First-principles data

Task: estimate the GFN1-xTB (tight binding) result for ordered Ga$_{0.6}$Al$_{0.4}$P in R3m.
Answer: lowest optical phonon at the zone centre (negative if imaginary) 51.56 cm⁻¹